Calculated properties

With PBEsol+DMFT, we obtain for TaRhCoZn [F-43m, No. 216] a largest lasting moment of a d shell in the paramagnet of 0.441 μB, a largest instantaneous moment of a d shell of 1.457 μB and a mass enhancement of the quasiparticles of 1.501.

Calculations on MgTaNi2 [P4/mmm, No. 123] with PBEsol+DMFT yield a largest lasting moment of a d shell in the paramagnet of 0.067 μB, a largest instantaneous moment of a d shell of 1.014 μB and a mass enhancement of the quasiparticles of 1.161.

With PBEsol+DMFT, we obtain for MnFe4Co4Ni [P4mm, No. 99] (uniaxial strain ε = -1.5% along [110]) a largest lasting moment of a d shell in the paramagnet of 1.684 μB, a largest instantaneous moment of a d shell of 2.328 μB and a mass enhancement of the quasiparticles of 2.646.

With PBEsol+DMFT, we obtain for CrPt2Ga [P4/mmm] a largest lasting moment of a d shell in the paramagnet of 4.002 μB and a largest instantaneous moment of a d shell of 4.140 μB.